Relaxed structures from a DFT study of a C vacancy near the interface of nitrided SiO2 on the polar faces of 4H-SiC

They can include metastable forms and reference structures, such as a clean host or a free molecule. Learned potentials proposed many of the starting structures, and made any amorphous part.

A periodic cell (C82H3N13O62Si122, charge -4), relaxed in r2SCAN:
282
Lattice="11.0972 0 0 -0.4268 11.089 0 -0.4669 -0.38 26.8402" pbc="T T T"
C 7.963 0.684 0.54
C 1.985 2.045 0.719
C 6.302 6.514 0.742
C 3.262 7.278 0.703
C 0.179 7.933 0.711
C 10.095 2.93 0.806
N 5.376 9.559 0.848
N 4.972 1.372 0.909
N 7.053 3.593 0.927
N 4.125 4.268 0.904
C 1.167 5.049 0.867
N 8.344 8.774 0.888
N 2.419 10.236 0.937
N 10.514 10.95 0.906
N 9.21 5.811 1.008
Si 9.698 1.129 1.33
Si 5.001 7.852 1.298
Si 10.01 9.269 1.324
Si 7.073 9.998 1.27
Si 1.543 0.307 1.383
Si 6.66 1.891 1.362
Si 3.719 2.581 1.366
Si 0.722 3.326 1.447
Si 5.785 4.76 1.382
Si 2.901 5.5 1.427
Si 8.006 7.061 1.435
Si 1.968 8.535 1.353
Si 4.118 10.751 1.378
Si 8.725 4.116 1.464
Si -0.202 6.233 1.499
C 9.664 1.117 3.222
C 6.692 1.849 3.23
C 3.679 2.583 3.247
C 5.764 4.806 3.193
C 4.97 7.774 3.192
C 1.965 8.485 3.237
C 10.093 9.21 3.227
C 7.107 10.027 3.189
C 1.557 0.364 3.259
C 0.707 3.328 3.308
C 8.774 4.073 3.315
C 2.846 5.558 3.285
C -0.161 6.272 3.338
C 7.926 7.039 3.29
C 4.123 10.726 3.253
Si 6.258 0.144 3.882
Si 3.273 0.865 3.897
Si 0.279 1.589 3.897
Si 8.386 2.337 3.901
Si 5.408 3.091 3.895
Si 2.431 3.826 3.916
Si 10.478 4.551 3.948
Si 4.564 6.053 3.903
Si 1.559 6.77 3.915
Si 9.63 7.502 3.935
Si 6.677 8.296 3.88
Si 3.688 8.999 3.871
Si 0.693 9.723 3.89
Si 8.822 10.472 3.863
Si 7.412 5.289 3.952
C 5.497 3.125 5.749
C 6.272 0.143 5.786
C 3.3 0.887 5.789
C 0.31 1.597 5.786
C 8.436 2.264 5.788
C 2.449 3.839 5.794
C 10.471 4.551 5.824
C 4.653 6.075 5.756
C 1.582 6.767 5.805
C 9.623 7.478 5.821
C 6.673 8.348 5.774
C 3.697 9.008 5.778
C 0.71 9.718 5.786
C 8.845 10.455 5.767
Si 6.482 5.001 6.235
Si 1.593 0.367 6.4
Si 9.707 1.081 6.403
Si 6.706 1.877 6.394
Si 3.797 2.645 6.387
Si 0.72 3.337 6.407
Si 2.956 5.561 6.394
Si -0.159 6.274 6.419
Si 5.001 7.774 6.395
Si 2.002 8.496 6.417
Si 10.091 9.214 6.421
Si 7.127 10.014 6.408
Si 4.144 10.732 6.406
Si 8.698 4.014 6.481
Si 7.84 7.018 6.495
C 1.612 0.371 8.288
C 9.72 1.102 8.294
C 6.734 1.875 8.307
C 3.776 2.619 8.279
C 0.767 3.337 8.294
C 5.947 4.849 8.296
C 2.921 5.566 8.288
C -0.11 6.302 8.304
C 5.021 7.782 8.31
C 2.024 8.51 8.323
C 10.141 9.261 8.322
C 7.149 10.007 8.314
C 4.161 10.732 8.313
C 8.884 4.064 8.363
C 8.016 7.087 8.399
Si -0.088 -0.104 8.944
Si 8.006 0.64 8.937
Si 5.032 1.379 8.929
Si 2.076 2.097 8.88
Si 10.138 2.835 8.9
Si 7.162 3.613 8.948
Si 4.239 4.352 8.894
Si 1.204 5.092 8.89
Si 3.323 7.282 8.947
Si 5.445 9.498 8.944
Si 9.288 5.804 8.954
Si 6.308 6.544 8.955
Si 0.313 8.02 8.954
Si 8.438 8.79 8.97
Si 2.454 10.234 8.95
C 8.017 0.64 10.842
C 5.027 1.373 10.835
C 2.077 2.081 10.753
C 10.134 2.833 10.756
C 4.187 4.337 10.847
C 1.197 5.106 10.766
C -0.075 -0.09 10.86
C 7.17 3.6 10.858
C 9.302 5.806 10.865
C 6.302 6.562 10.87
C 3.311 7.278 10.864
C 0.307 8.026 10.87
C 8.445 8.803 10.872
C 5.442 9.495 10.858
C 2.451 10.228 10.866
Si 0.771 3.337 11.188
Si 6.734 1.88 11.449
Si 8.02 7.059 11.45
Si 1.636 0.408 11.509
Si 9.735 1.153 11.456
Si 3.735 2.607 11.457
Si 8.9 4.059 11.456
Si 5.896 4.83 11.476
Si 2.878 5.546 11.485
Si -0.083 6.279 11.498
Si 5.011 7.763 11.497
Si 2.016 8.496 11.49
Si 10.151 9.288 11.491
Si 7.145 10.014 11.466
Si 4.164 10.735 11.464
C 0.772 3.321 12.922
C 6.706 1.884 13.33
C 8.027 7.064 13.328
C 9.748 1.173 13.358
C 3.719 2.615 13.377
C 8.932 4.055 13.388
C 5.931 4.834 13.412
C 2.859 5.511 13.434
C 4.996 7.728 13.433
C 1.993 8.493 13.395
C 10.144 9.317 13.415
C 7.139 10.016 13.366
C 4.166 10.712 13.368
C 1.627 0.422 13.499
C -0.096 6.254 13.459
Si 8.432 2.361 13.921
Si 2.259 3.743 13.931
Si -0.344 4.385 13.926
Si 7.687 5.332 13.933
Si 3.714 8.988 13.933
Si 6.276 0.161 13.95
Si 3.362 0.894 13.988
Si 0.384 1.819 13.959
Si 5.442 3.128 13.987
Si 9.711 7.582 13.955
Si 6.726 8.268 13.982
Si 8.839 10.561 13.967
Si 4.579 5.97 14.055
Si 1.597 6.733 14.068
Si 0.746 9.764 14.081
C 0.772 3.301 15.243
H 6.736 8.26 15.468
O 3.648 0.969 15.64
O 8.401 2.197 15.579
O 7.952 5.457 15.57
O 3.523 8.931 15.574
O 8.562 10.733 15.615
N 6.314 0.406 15.714
O 4.581 5.704 15.72
N 9.546 7.77 15.689
N 5.394 3.106 15.769
N 1.649 6.79 15.885
N 0.773 9.435 15.851
Si 7.935 0.762 16.19
Si 5.067 1.465 16.284
H 0.755 3.281 16.335
Si 2.163 8.43 16.291
Si 8.999 6.326 16.437
Si 5.019 4.497 16.722
Si -0.587 8.774 16.704
O 10.355 5.449 16.776
Si 0.626 6.262 17.186
O 6.12 5.163 17.742
O 7.933 0.886 17.782
O 3.92 3.94 17.84
O 8.222 6.793 17.76
O 0.056 7.693 17.759
O 2.62 8.421 17.835
O 9.772 9.678 17.843
O 4.908 1.515 17.916
Si 6.874 6.356 18.513
O 1.172 5.661 18.63
Si 4 2.592 18.741
O 5.945 7.68 18.692
O 0.275 0.659 18.832
O 2.513 1.995 18.97
Si 10.008 10.471 19.216
Si 7.626 0.395 19.27
O 6.032 10.348 19.326
Si 2.472 8.857 19.359
O 2.07 10.426 19.382
Si 1.719 0.746 19.567
Si 5.537 8.845 19.74
O 9.003 -0.238 19.797
O 7.426 5.829 19.936
Si 0.676 6.389 20.026
O 3.949 8.797 20.013
O 7.408 1.74 20.141
O 10.129 6.232 20.115
O 1.441 7.845 20.112
O 4.615 2.806 20.218
O -0.38 9.815 20.561
Si 8.793 5.539 20.752
O 8.908 3.907 20.869
O 6.237 8.451 21.136
O 1.405 0.877 21.167
Si 7.903 2.717 21.346
O 1.155 5.661 21.398
Si 5.107 2.614 21.742
Si 0.198 10.685 21.83
O 6.527 3.389 21.901
O 5.433 1.073 22.144
O 8.559 6.158 22.214
O 7.582 10.437 22.153
O 8.639 1.843 22.494
Si 6.598 9.213 22.502
O 3.957 3.107 22.745
O 10.505 0.055 22.761
O 1.252 9.918 22.786
Si 8.95 0.335 23.016
Si 1.25 5.789 23.008
O 5.289 9.81 23.224
O 2.274 6.957 23.436
O 7.331 8.172 23.447
Si 5.272 0.241 23.532
O 1.826 4.385 23.529
Si 7.714 6.613 23.498
O 6.378 5.713 23.635
O -0.145 6.099 23.74
O 3.705 0.239 23.837
Si 3.162 3.655 24.043
Si 2.024 10.376 24.155
O 8.598 -0.009 24.564
O 4.548 7.312 24.582
O 4.197 4.673 24.749
O 6.138 0.858 24.759
Si 5.273 5.876 24.806
O 8.613 6.532 24.807
Si 2.962 7.532 24.78
O 2.578 9.078 24.905
O 2.605 2.525 25.044
O 1.48 0.144 25.095
Si 10.095 6.03 25.129
O -0.086 2.151 25.192
O 8.257 2.34 25.326
O 9.933 4.445 25.437
Si 7.59 0.844 25.548
Si 1.383 1.653 25.706
Si 9.706 2.892 25.851
O 2.525 6.71 26.1
O -0.313 7.132 26.122
O 6.101 5.938 26.168
H 0.741 4.673 26.617

A periodic cell (C82H3N13O62Si122, charge -1, net moment 1 μB), relaxed in r2SCAN:
282
Lattice="11.0972 0 0 -0.4268 11.089 0 -0.4669 -0.38 26.8402" pbc="T T T"
C 8.008 0.696 0.543
C 2.061 2.049 0.718
C 3.312 7.28 0.707
C 0.233 7.936 0.692
C 10.169 2.916 0.773
C 6.365 6.51 0.778
N 5.029 1.369 0.927
C 1.248 5.049 0.869
N 8.397 8.779 0.886
N 5.425 9.556 0.87
N 2.474 10.237 0.943
N 10.574 10.953 0.895
N 7.121 3.602 0.974
N 4.24 4.284 1.012
N 9.279 5.814 0.994
Si 9.76 1.119 1.302
Si 5.049 7.844 1.301
Si 2.015 8.54 1.343
Si 10.067 9.273 1.306
Si 7.125 9.997 1.261
Si 1.603 0.311 1.37
Si 6.702 1.899 1.361
Si 3.794 2.585 1.387
Si 0.795 3.32 1.424
Si 8.812 4.119 1.413
Si 2.977 5.508 1.449
Si 8.074 7.06 1.422
Si 4.161 10.749 1.372
Si 5.895 4.778 1.493
Si -0.134 6.239 1.473
C 9.711 1.107 3.2
C 6.729 1.851 3.243
C 8.901 4.036 3.24
C 5.007 7.767 3.208
C 2.005 8.488 3.236
C 10.141 9.221 3.219
C 7.142 10.021 3.185
C 1.6 0.367 3.256
C 3.749 2.589 3.279
C 0.784 3.317 3.287
C 2.914 5.56 3.311
C -0.101 6.275 3.317
C 8.004 7.042 3.284
C 4.157 10.728 3.256
C 5.927 4.832 3.373
Si 8.851 10.468 3.847
Si 6.29 0.139 3.885
Si 3.307 0.87 3.904
Si 0.318 1.593 3.882
Si 8.437 2.324 3.865
Si 5.467 3.104 3.939
Si 2.481 3.824 3.922
Si 10.579 4.538 3.907
Si 4.622 6.058 3.941
Si 1.604 6.776 3.919
Si 9.69 7.517 3.923
Si 6.713 8.286 3.866
Si 3.719 9.001 3.874
Si 0.729 9.727 3.882
Si 7.706 5.274 4.022
C 6.261 0.159 5.787
C 3.292 0.892 5.797
C 0.3 1.6 5.773
C 8.417 2.292 5.752
C 5.475 3.163 5.818
C 2.445 3.839 5.803
C 10.526 4.552 5.782
C 4.573 6.084 5.815
C 1.562 6.786 5.808
C 9.602 7.477 5.806
C 6.641 8.338 5.764
C 3.68 9.02 5.781
C 0.698 9.723 5.779
C 8.828 10.462 5.753
Si 8.713 4.081 6.258
Si 1.575 0.367 6.395
Si 9.69 1.093 6.382
Si 6.706 1.883 6.41
Si 3.752 2.638 6.417
Si 0.719 3.335 6.399
Si 2.874 5.567 6.421
Si -0.175 6.284 6.403
Si 7.765 6.971 6.422
Si 4.964 7.806 6.418
Si 1.982 8.51 6.423
Si 10.072 9.215 6.41
Si 7.112 10.016 6.403
Si 4.131 10.742 6.413
Si 5.985 4.974 6.511
C 8.784 4.118 8.219
C 1.569 0.371 8.279
C 9.674 1.113 8.266
C 6.694 1.878 8.309
C 3.719 2.617 8.299
C 0.717 3.346 8.283
C 2.857 5.572 8.305
C -0.159 6.312 8.286
C 7.947 7.064 8.34
C 4.972 7.792 8.321
C 1.985 8.518 8.326
C 10.097 9.263 8.307
C 7.109 10.008 8.304
C 4.124 10.739 8.316
C 5.811 4.841 8.385
Si 10.06 2.865 8.826
Si -0.136 -0.098 8.924
Si 7.969 0.642 8.928
Si 4.984 1.381 8.937
Si 2.017 2.089 8.88
Si 7.111 3.615 8.931
Si 1.14 5.106 8.885
Si 9.232 5.816 8.91
Si 0.268 8.025 8.946
Si 8.39 8.779 8.937
Si 5.403 9.508 8.948
Si 4.12 4.339 8.963
Si 6.249 6.563 8.975
Si 3.269 7.289 8.959
Si 2.413 10.243 8.951
C 2.023 2.079 10.748
C 10.06 2.853 10.695
C -0.128 -0.086 10.838
C 7.969 0.646 10.832
C 4.974 1.379 10.84
C 7.12 3.609 10.837
C 1.143 5.118 10.753
C 9.246 5.811 10.831
C 8.395 8.795 10.843
C 4.118 4.338 10.878
C 6.25 6.564 10.87
C 3.259 7.282 10.874
C 0.259 8.028 10.863
C 5.395 9.498 10.856
C 2.405 10.24 10.87
Si 0.707 3.345 11.143
Si 9.689 1.16 11.425
Si 6.682 1.887 11.442
Si 8.844 4.077 11.432
Si 7.97 7.062 11.441
Si 1.57 0.406 11.497
Si 3.682 2.611 11.467
Si 5.843 4.834 11.484
Si 2.821 5.551 11.497
Si -0.145 6.286 11.482
Si 4.964 7.767 11.507
Si 1.963 8.506 11.491
Si 10.098 9.293 11.475
Si 7.102 10.013 11.457
Si 4.121 10.74 11.465
C 0.712 3.338 12.873
C 9.706 1.184 13.333
C 6.665 1.895 13.317
C 7.982 7.07 13.313
C 3.668 2.62 13.383
C 8.883 4.062 13.361
C 5.886 4.843 13.407
C 2.804 5.515 13.442
C -0.147 6.265 13.449
C 4.948 7.737 13.434
C 1.949 8.499 13.383
C 10.095 9.324 13.393
C 7.092 10.021 13.35
C 4.117 10.725 13.362
C 1.572 0.429 13.5
Si 0.337 1.85 13.899
Si 8.388 2.371 13.927
Si 2.191 3.746 13.892
Si -0.394 4.394 13.9
Si 7.646 5.342 13.931
Si 3.665 8.998 13.94
Si 8.788 10.566 13.945
Si 6.237 0.171 13.95
Si 3.314 0.899 14.016
Si 5.404 3.138 13.995
Si 9.66 7.595 13.962
Si 6.682 8.276 13.981
Si 4.533 5.975 14.066
Si 1.548 6.746 14.089
Si 0.698 9.758 14.076
C 0.714 3.311 15.197
H 6.699 8.272 15.463
O 3.621 0.978 15.646
O 8.373 2.202 15.572
O 7.944 5.46 15.551
O 3.471 8.965 15.567
O 8.544 10.75 15.587
N 6.286 0.417 15.7
O 4.538 5.692 15.714
N 9.496 7.786 15.681
N 5.36 3.111 15.762
N 0.719 9.448 15.832
N 1.619 6.815 15.874
Si 7.91 0.763 16.195
Si 5.043 1.472 16.3
H 0.698 3.286 16.286
Si 2.117 8.459 16.302
Si 8.981 6.329 16.438
Si 5.004 4.503 16.74
O 10.352 5.456 16.719
Si -0.636 8.789 16.708
Si 0.603 6.275 17.189
O 6.123 5.171 17.723
O 0.018 7.701 17.741
O 7.91 0.868 17.778
O 3.914 3.942 17.85
O 8.224 6.776 17.767
O 2.577 8.447 17.832
O 9.742 9.7 17.84
O 4.9 1.522 17.921
Si 6.878 6.344 18.533
O 1.161 5.672 18.613
O 5.958 7.67 18.704
O 0.297 0.65 18.824
Si 4.001 2.598 18.766
O 2.517 2.004 18.991
Si 10.014 10.481 19.224
Si 7.623 0.39 19.283
O 6.041 10.333 19.34
Si 2.47 8.864 19.373
O 2.091 10.436 19.409
Si 1.727 0.75 19.585
O 9.015 -0.21 19.804
Si 5.541 8.831 19.755
O 7.441 5.8 19.942
Si 0.687 6.381 20.035
O 3.951 8.773 20.001
O 7.402 1.741 20.138
O 10.146 6.216 20.128
O 1.433 7.844 20.107
O 4.64 2.812 20.227
O -0.375 9.813 20.561
Si 8.811 5.513 20.759
O 8.938 3.884 20.865
O 1.402 0.876 21.182
O 6.225 8.433 21.157
Si 7.927 2.703 21.345
O 1.204 5.652 21.393
Si 5.143 2.614 21.748
Si 0.213 10.671 21.835
O 6.562 3.385 21.914
O 5.459 1.07 22.153
O 8.576 6.123 22.226
O 7.612 10.4 22.153
O 8.66 1.816 22.488
Si 6.616 9.19 22.516
O 10.53 0.025 22.788
O 3.998 3.114 22.754
O 1.278 9.903 22.787
Si 8.973 0.31 23.004
Si 1.306 5.774 23.001
O 5.329 9.809 23.262
O 2.362 6.91 23.448
Si 5.298 0.24 23.537
O 1.844 4.361 23.543
Si 7.741 6.591 23.508
O 7.345 8.144 23.461
O 6.412 5.683 23.682
O -0.087 6.121 23.73
O 3.732 0.224 23.849
Si 3.197 3.654 24.042
Si 2.055 10.351 24.15
O 8.614 -0.011 24.564
O 4.61 7.307 24.681
O 6.152 0.876 24.776
O 4.207 4.675 24.781
Si 5.31 5.85 24.846
O 8.655 6.518 24.816
Si 3.013 7.514 24.793
O 2.601 9.052 24.913
O 1.53 0.119 25.121
O 2.675 2.52 25.066
Si 10.147 6.037 25.104
O -0.016 2.145 25.184
O 8.302 2.351 25.329
O 10.012 4.449 25.445
Si 7.614 0.859 25.521
Si 1.452 1.639 25.687
Si 9.771 2.889 25.809
O 2.553 6.7 26.124
O -0.264 7.136 26.116
O 6.134 5.852 26.223
H 0.831 4.682 26.619

A periodic cell (C82H3N13O62Si122, charge -1, net moment 1 μB), relaxed in r2SCAN:
282
Lattice="11.0972 0 0 -0.4268 11.089 0 -0.4669 -0.38 26.8402" pbc="T T T"
C 8.008 0.675 0.542
C 2.057 2.034 0.708
C 10.178 2.894 0.747
C 3.318 7.266 0.712
C 0.239 7.924 0.69
C 6.37 6.489 0.781
N 5.025 1.349 0.921
C 1.25 5.037 0.865
N 8.4 8.754 0.899
N 5.428 9.537 0.877
N 2.474 10.224 0.943
N 10.572 10.938 0.891
N 7.12 3.577 0.95
N 4.233 4.263 0.995
N 9.287 5.8 0.982
Si 9.759 1.106 1.296
Si 5.057 7.825 1.308
Si 2.019 8.527 1.345
Si 10.071 9.259 1.307
Si 7.128 9.974 1.269
Si 1.601 0.299 1.364
Si 6.7 1.878 1.352
Si 3.787 2.565 1.375
Si 0.793 3.308 1.415
Si 8.82 4.095 1.375
Si 2.98 5.491 1.445
Si 8.081 7.035 1.431
Si 4.161 10.733 1.373
Si 5.89 4.749 1.472
Si -0.129 6.229 1.469
C 9.706 1.099 3.198
C 6.725 1.83 3.235
C 8.918 4.003 3.186
C 5.022 7.744 3.219
C 2.014 8.479 3.24
C 10.146 9.215 3.218
C 7.149 9.993 3.196
C 1.596 0.36 3.252
C 3.737 2.571 3.268
C 0.778 3.312 3.28
C 5.921 4.794 3.345
C 2.922 5.545 3.309
C -0.092 6.271 3.312
C 8.019 7.003 3.306
C 4.159 10.71 3.258
Si 8.855 10.466 3.848
Si 6.295 0.116 3.885
Si 3.302 0.853 3.9
Si 0.312 1.592 3.879
Si 8.43 2.326 3.862
Si 5.45 3.07 3.925
Si 2.474 3.811 3.918
Si 10.571 4.537 3.902
Si 4.638 6.028 3.934
Si 1.615 6.766 3.917
Si 9.709 7.515 3.927
Si 6.734 8.248 3.88
Si 3.732 8.983 3.878
Si 0.737 9.722 3.882
Si 7.71 5.198 3.955
C 8.373 2.395 5.746
C 6.274 0.125 5.787
C 3.282 0.869 5.794
C 0.285 1.618 5.771
C 5.409 3.083 5.807
C 2.424 3.835 5.801
C 10.486 4.598 5.771
C 4.622 6.042 5.818
C 1.597 6.786 5.807
C 9.689 7.552 5.808
C 6.707 8.251 5.787
C 3.716 8.993 5.785
C 0.725 9.739 5.78
C 8.831 10.498 5.755
Si 8.553 4.321 6.207
Si 1.567 0.379 6.395
Si 9.658 1.16 6.376
Si 6.7 1.868 6.405
Si 3.709 2.606 6.417
Si 0.678 3.363 6.393
Si 2.891 5.553 6.422
Si -0.143 6.301 6.401
Si 5.005 7.77 6.428
Si 2.005 8.511 6.424
Si 10.106 9.27 6.415
Si 7.133 9.987 6.41
Si 4.137 10.727 6.414
Si 5.919 4.808 6.522
Si 7.979 7.005 6.502
C 8.754 4.157 8.212
C 1.562 0.383 8.279
C 9.66 1.138 8.261
C 6.684 1.884 8.307
C 3.703 2.617 8.301
C 0.7 3.363 8.28
C 2.856 5.575 8.306
C -0.158 6.327 8.289
C 4.979 7.788 8.325
C 1.99 8.525 8.327
C 10.1 9.286 8.314
C 7.111 10.013 8.31
C 4.123 10.74 8.316
C 5.794 4.832 8.396
C 7.964 7.092 8.386
Si 10.032 2.898 8.81
Si -0.143 -0.073 8.925
Si 7.961 0.655 8.927
Si 4.976 1.385 8.937
Si 2 2.101 8.881
Si 7.108 3.621 8.94
Si 1.135 5.117 8.886
Si 9.236 5.824 8.932
Si 0.27 8.04 8.949
Si 4.106 4.338 8.975
Si 6.252 6.562 8.976
Si 3.271 7.292 8.961
Si 8.396 8.805 8.963
Si 5.404 9.51 8.951
Si 2.409 10.253 8.952
C 2.014 2.09 10.749
C 10.049 2.871 10.688
C -0.134 -0.069 10.84
C 7.962 0.656 10.833
C 4.967 1.387 10.841
C 7.114 3.616 10.846
C 1.14 5.129 10.755
C 9.249 5.823 10.848
C 4.111 4.343 10.887
C 6.251 6.567 10.871
C 3.258 7.289 10.876
C 0.257 8.041 10.867
C 8.396 8.812 10.86
C 5.393 9.504 10.858
C 2.401 10.25 10.871
Si 0.697 3.357 11.142
Si 9.682 1.176 11.423
Si 6.676 1.894 11.446
Si 8.839 4.088 11.439
Si 7.971 7.073 11.449
Si 1.564 0.418 11.498
Si 3.674 2.617 11.471
Si 5.838 4.839 11.491
Si 2.817 5.559 11.502
Si -0.145 6.298 11.491
Si 4.964 7.772 11.508
Si 1.962 8.516 11.493
Si 10.098 9.309 11.483
Si 7.099 10.025 11.465
Si 4.118 10.747 11.466
C 0.705 3.348 12.873
C 9.7 1.195 13.333
C 6.66 1.902 13.322
C 7.978 7.08 13.32
C 3.662 2.627 13.386
C 8.878 4.071 13.367
C 5.881 4.85 13.413
C 2.801 5.524 13.446
C 4.946 7.744 13.436
C 1.947 8.508 13.386
C 10.095 9.335 13.399
C 7.088 10.031 13.356
C 4.114 10.733 13.364
C 1.568 0.438 13.502
C -0.148 6.275 13.456
Si 0.332 1.86 13.899
Si 8.383 2.38 13.932
Si 2.185 3.754 13.892
Si -0.399 4.403 13.903
Si 7.642 5.351 13.937
Si 3.664 9.006 13.941
Si 8.785 10.577 13.947
Si 6.233 0.179 13.955
Si 3.31 0.906 14.019
Si 5.398 3.145 13.998
Si 9.658 7.605 13.966
Si 6.679 8.285 13.986
Si 4.53 5.982 14.072
Si 1.546 6.755 14.093
Si 0.698 9.767 14.08
C 0.709 3.319 15.197
H 6.695 8.282 15.469
O 3.617 0.982 15.649
O 8.367 2.209 15.577
O 7.942 5.469 15.556
O 3.472 8.972 15.569
O 8.543 10.759 15.589
N 6.283 0.423 15.705
O 4.535 5.698 15.72
N 9.496 7.794 15.685
N 5.354 3.116 15.765
N 0.721 9.455 15.836
N 1.621 6.824 15.878
Si 7.906 0.769 16.199
Si 5.039 1.477 16.304
H 0.696 3.294 16.286
Si 2.119 8.467 16.306
Si 8.982 6.336 16.441
Si 5.001 4.508 16.744
O 10.354 5.463 16.721
Si -0.633 8.794 16.711
Si 0.605 6.281 17.191
O 6.127 5.17 17.724
O 0.02 7.707 17.745
O 7.91 0.868 17.782
O 8.228 6.78 17.773
O 2.58 8.457 17.836
O 9.743 9.708 17.84
O 4.897 1.525 17.925
O 3.914 3.947 17.858
Si 6.882 6.341 18.536
O 1.166 5.675 18.613
O 5.96 7.665 18.706
O 0.307 0.651 18.829
Si 4.005 2.604 18.774
O 2.523 2.009 19.011
Si 10.02 10.483 19.225
Si 7.629 0.389 19.287
O 6.05 10.329 19.346
Si 2.476 8.865 19.379
O 2.101 10.438 19.422
Si 1.733 0.75 19.597
O 9.023 -0.205 19.808
Si 5.547 8.827 19.758
O 7.447 5.792 19.942
Si 0.695 6.38 20.038
O 3.957 8.771 20.006
O 7.408 1.74 20.142
O 10.154 6.212 20.13
O 1.44 7.843 20.11
O 4.656 2.818 20.229
O -0.369 9.807 20.558
Si 8.818 5.51 20.761
O 8.947 3.881 20.873
O 1.401 0.871 21.193
O 6.233 8.42 21.157
Si 7.938 2.697 21.351
O 1.214 5.648 21.393
Si 5.155 2.61 21.75
Si 0.217 10.658 21.837
O 6.575 3.376 21.926
O 5.466 1.063 22.149
O 8.582 6.127 22.224
O 7.609 10.394 22.151
O 8.677 1.804 22.486
Si 6.617 9.18 22.515
O 10.533 -0.001 22.792
O 4.008 3.107 22.756
O 1.285 9.886 22.783
Si 8.978 0.295 23.003
Si 1.315 5.766 23.001
O 5.325 9.797 23.253
Si 5.3 0.229 23.531
O 1.855 4.353 23.543
Si 7.748 6.587 23.509
O 2.371 6.902 23.45
O 7.347 8.139 23.466
O 6.422 5.675 23.683
O -0.079 6.111 23.728
O 3.734 0.217 23.84
Si 3.207 3.645 24.044
Si 2.062 10.338 24.144
O 8.617 -0.03 24.562
O 4.62 7.297 24.682
O 6.155 0.86 24.772
O 4.218 4.665 24.784
Si 5.321 5.841 24.847
O 8.664 6.513 24.815
Si 3.024 7.506 24.795
O 2.614 9.045 24.912
O 1.535 0.105 25.115
O 2.682 2.509 25.063
Si 10.154 6.024 25.101
O -0.007 2.134 25.156
O 8.306 2.333 25.316
O 10.014 4.434 25.433
Si 7.617 0.842 25.517
Si 1.456 1.626 25.676
Si 9.779 2.869 25.787
O 2.564 6.693 26.127
O -0.255 7.124 26.113
O 6.147 5.847 26.224
H 0.835 4.674 26.615
